Calculated properties

[r²SCAN] IrNi2Sb6 in P-31m: N(E) within ~0.2 eV of E_F = 0.283 states/eV per atom
[r2SCAN+SOC] Ag6Al in R-3, No. 148, (0001) surface, 9.3 Å thick layer: N(E) within ~0.2 eV of E_F = 0.298 states/eV per atom
[HSEsol] Zr2O in Pnnm, No. 58, (001) surface, 9.6 Å thick layer: N(E) within ~0.2 eV of E_F = 0.540 states/eV per atom
[PBEsol] TiNiAl2 in P4/mmm, No. 123, (110) surface, 8.0 Å thick layer: N(E) within ~0.2 eV of E_F = 0.724 states/eV per atom